Calculated properties

We ran r²SCAN on BaRh<sub>2</sub>Ge<sub>4</sub>S<sub>6</sub> (space group Pbca) and found that its gap slope with pressure is 27.2 meV/GPa, its calculated gap slope with log volume is -2.16 eV, its calculated least direct gap slope with log volume is -2.16 eV and its hydrostatic bulk modulus is 79.6 GPa.
We ran r²SCAN+U+rVV10 on WMo<sub>2</sub>Cl<sub>12</sub> (space group P-31m) and found that its energy of formation is -1.1 eV/atom.
When Ba<sub>3</sub>Pt<sub>2</sub>Au<sub>3</sub> (space group Cmcm) is calculated with r²SCAN, the energy of formation is -0.8 eV/atom.
We ran r²SCAN on IrPSe (space group Pca2<sub>1</sub>) and found that its bulk modulus is 183 GPa.